- iridium adatom on copper (110): transition-state theory on PBEsol with r2SCAN+rVV10's prefactor (remark: the same calculation in r2SCAN+rVV10 missed its lab check on barriers; the adatom is metastable, as it's lower once it enters or rearranges the surface; the prefactor is assumed, and may be tenfold off) rate per path of exchange with a surface atom (25 °C) 4.4e+07 s⁻¹, rate per path of exchange with a surface atom (100 °C) 3.8e+08 s⁻¹, rate per path of exchange with a surface atom (250 °C) 4.5e+09 s⁻¹, rate per path of exchange with a surface atom (400 °C) 1.8e+10 s⁻¹
- single Mo adatom on the Mo_0.75Sn_0.25 surface alloy on Mo(110) (alloyed in the top layer only): transition-state theory on r2SCAN+rVV10 (remark: not checked against measurements; the added element's arrangement is assumed; the prefactor is assumed, and may be tenfold off) rate per path of exchange with a surface atom (25 °C) 1e-23 s⁻¹, rate per path of exchange with a surface atom (100 °C) 1.5e-16 s⁻¹, rate per path of exchange with a surface atom (250 °C) 2.1e-08 s⁻¹, rate per path of exchange with a surface atom (400 °C) 0.00069 s⁻¹